Si dangling bond (backed by two O and one Si) with added CH3 near the interface of SiO2 on Si0.75Ge0.25(110) strained to Si, d_int = 1.4 Å (in a-SiO2, from interface #1) by HISS (remark: one site in one model; shallow levels aren't counted; a lower structure may be missing) → stable charge state for EF from EV to EC in Si0.75Ge0.25 0.00 e
N on Si's site with added H near the interface of pseudomorphic Si0.75Ge0.25 on Si(001), 7.2 Å into the Si from interface 1 by HSE06 (remark: one site in one model; shallow levels aren't counted) → stable charge state for EF from EV to EC in Si0.75Ge0.25 0.00 e
regular Hf atom (as a self-trapping site) near the interface of HfO2/SiO2 on Si0.75Ge0.25(001) strained to Si, 0.7 Å into the amorphous SiO2 from interface 2, the first interface of SiO2 with HfO2, at a site bonded to 5 O by r2SCAN (remark: one site in one model; shallow levels aren't counted) → stable charge state for EF from EV to EC in Si0.75Ge0.25 0.00 e